Calculated properties

- TiVC (I-4m2), (100) surface, 4.1 Å film: WC (remark: doubtful: it includes the strain energy of another functional's geometry) γ_surf 2.30 J/m²
- calcium lanthanum oxide CaLa₂O₂ (No. 139), (100) surface, film thickness 8.2 Å: DFT (r2SCAN) γ_surf 0.60 J/m²
- Au₂BaGeTe₄ (010) (No. 23), film thickness 7.9 Å: DFT (PBEsol) γ_surf 0.20 J/m²
- AcHO (101̄0) (No. 166), film thickness 3.6 Å: DFT (LDA) (remark: doubtful: it includes the strain energy of another functional's geometry) γ_surf 1.03 J/m²
- Sr-Zn-Ga compound SrZnGa (No. 44), (100) surface, film thickness 9.2 Å: optB88-vdW (remark: doubtful: it includes the strain energy of another functional's geometry) γ_surf 0.91 J/m²
- SrAuP (Cmc21), (100) surface, 12.0 Å film: DFT (r2SCAN) γ_surf 0.48 J/m²
- Ti-Ag-Zn compound Ti₄AgZn (No. 123), (110) surface, film thickness 4.2 Å: BEEF-vdW (remark: doubtful: it includes the strain energy of another functional's geometry) γ_surf 1.74 J/m²
- Rh-Ag-Zn compound Rh₂AgZn₃ (No. 123), (110) surface, film thickness 8.6 Å: hybrid DFT (HSE06) (remark: doubtful: it includes the strain energy of another functional's geometry) γ_surf 1.49 J/m²
- MgS₃Te₂Zn₄ (112̄0) (No. 160), film thickness 8.0 Å: SCAN (remark: doubtful: it includes the strain energy of another functional's geometry) γ_surf 0.23 J/m²
- Ag5Al2 (I4/mmm), (110) surface, 10.8 Å film: DFT (PBEsol) γ_surf 1.07 J/m²
- FeCo6Ga5 (Cmmm), (010) surface, 6.0 Å film: hybrid DFT (HSE06) (remark: doubtful: it includes the strain energy of another functional's geometry) γ_surf 1.10 J/m²
- ClO₂SbSr (010) (No. 11), film thickness 8.3 Å: SevenNet-0 (machine-learned potential) γ_surf 0.35 J/m²
- CMo₂N₂Ta (112̄0) (No. 187), film thickness 5.8 Å: hybrid DFT (HSE06) (remark: doubtful: it includes the strain energy of another functional's geometry) γ_surf 3.21 J/m²
- RhCu5 (Cmmm), (100) surface, 5.5 Å film: DFT (r2SCAN) γ_surf 1.93 J/m²
- Rh-Co compound Rh₄Co (No. 166), (112̄0) surface, film thickness 6.6 Å: DFT (PBEsol) γ_surf 2.78 J/m²
- La-Pd-In compound La₂Pd₆In (No. 164), (101̄1) surface, film thickness 15.5 Å: SG4 (remark: doubtful: it includes the strain energy of another functional's geometry) γ_surf 1.22 J/m²
- NdRh2P2 (P4/nmm), (100) surface, 4.1 Å film: PBEsol+SOC γ_surf 1.41 J/m²
- barium vanadium oxide Ba₂VO₄ (No. 139), (001) surface, film thickness 6.6 Å: DFT (PBEsol) γ_surf 0.36 J/m²
- Hf-Ir compound HfIr₈ (No. 139), (100) surface, film thickness 8.2 Å: SevenNet-l3i5 (machine-learned potential) γ_surf 2.35 J/m²
- Ba-Ga-Al compound BaGaAl (No. 129), (100) surface, film thickness 6.7 Å: rSCAN (remark: doubtful: it includes the strain energy of another functional's geometry) γ_surf 0.71 J/m²
- Hf2TiCrN4 (I-4m2), (100) surface, 10.9 Å film: SevenNet-0 (machine-learned potential) γ_surf 1.16 J/m²
- La-Zr-Zn compound La₂Zr₃Zn₂ (No. 160), (112̄0) surface, film thickness 7.6 Å: r2SCAN+SOC (remark: doubtful: it includes the strain energy of another functional's geometry) γ_surf 1.21 J/m²
- Sc-Pd-Ga compound ScPd₆Ga₂ (No. 12), (010) surface, film thickness 9.0 Å: hybrid DFT (HSE06) (remark: doubtful: it includes the strain energy of another functional's geometry) γ_surf 1.12 J/m²
- TaW6 (I4/mmm), (001) surface, 11.1 Å film: EAM (force field) γ_surf 3.01 J/m²